Computed values

Calculations on a P interstitial defect in sphalerite-type CdTe with r2SCAN+rVV10 yield a distance from the P atom to its nearest neighbour, Cd (charge +1) of 2.47 Å, a distance from the P atom to its nearest neighbour, Te (charge 0) of 2.47 Å and a distance from the P atom to its nearest neighbour, Cd (charge -1) of 2.46 Å.